First-principles data

1. Mo5Se8Te2 [Cm]: PET-MAD-S 1.6+D3(BJ) (machine-learned potential) bulk modulus 39 GPa
2. orthorhombic Ta2Rh5Ni [Pbam, no. 55]: AM05 density of states within about 0.4 eV of the Fermi level 0.662 states/eV per atom
3. trigonal Hf2NbVN4 [P3m1, no. 156], substitutional O impurity at the N site (next to 3 Nb and 3 V), 1 out of 16: r2SCAN meta-GGA lattice constant a 3.016 Å, lattice constant c 10.80 Å, mean distance from the doped site to its 6 nearest neighbours 2.237 Å, change in volume per atom 0.323 %
4. tetragonal PdCrO4 [I41md, no. 109], (110) slab, 8.9 Å thick film: DFT (PBEsol) surface energy 0.56 J/m2
5. Zr4AuGe [P4/mcc]: r2SCAN meta-GGA formation energy -0.59 eV/atom
6. tetragonal Fe3Co4Pt2Ni [P4mm, no. 99], neutral vacant Co site (site 4 of 4), 40-site supercell: r2SCAN meta-GGA density of states within about 0.4 eV of the Fermi level 0.535 states/eV per atom, spin polarisation near the Fermi level -52.86 %, net spin moment of the cell 70.17 μB, largest spin moment on one atom 3.125 μB
7. orthorhombic LaRh2Zn5 [Immm, no. 71], (010) slab, 3.7 Å thick film: r2SCAN meta-GGA surface energy 1.11 J/m2
8. LaYRuCu, (110) film, about 7 Å thick, with Ni for the outermost Cu: DFT (PBEsol) (remark: doubtful) density of states within about 0.2 eV of the Fermi level 0.642 states/eV per atom
9. tetragonal In4PAsSb2 [P-4m2, no. 115]: SCAN computed gap between filled and empty levels 0.000 eV
10. trigonal Sc2Ir3Ga [P-3m1, no. 164], (10-10) slab, 3.8 Å thick film: DFT (PBEsol) work function 3.15 eV
11. orthorhombic Hf2Zr3Rh3 [Immm, no. 71], (100) slab, 8.5 Å thick film: r2SCAN meta-GGA density of states within about 0.2 eV of the Fermi level 0.736 states/eV per atom
12. orthorhombic GeS [Amm2, no. 38], neutral Ge antisite on the S site (4-fold site), 24-atom simulation cell, Ge-rich chemical potentials: HSE06 hybrid DFT (remark: doubtful: it includes the strain energy of another functional's geometry) formation energy 2.03 eV